- SiO2/Si(001) (model 2), Si atom (bonded to 1 O at 1.69 Å and 3 Si at 2.36 to 2.42 Å; 2.8 Å from the defect's centre; 2.6 Å into the Si from the interface) at a regular Si-Si bond with added Cl (charge -1; 1.1 Å into the Si from the interface) in a stack: HSE06 ΔSCF (remark: atoms' shifts narrowly missed their lab check; one small model of the interface; the passivant doesn't stay bonded at the defect; the frozen core made Si's shifts 12% too large in test molecules) ΔBE (Si 2p, same atom, with defect minus without) -0.40 eV